HSE gives BeAl2S4 (I-4) a calculated least direct gap of 3.96 eV, a density of 2.37 g/cm³ and an energy above competing phases of 9 meV/atom. r²SCAN gives the (150) face of Pd2Te (Cmc2_1) (remark: perhaps lowered by a distortion) a surface energy of 0.48 J/m2. r²SCAN gives Mg2Ru3O8 (C2/m) a density of 5.55 g/cm³, an energy above competing phases of 104 meV/atom and a cohesive energy of 5.10 eV/atom. r2SCAN+rVV10 predicts that YSb3S6 (P2_1/m) has a density of 4.55 g/cm³, an energy above competing phases of 46 meV/atom and a cohesive energy of 3.92 eV/atom.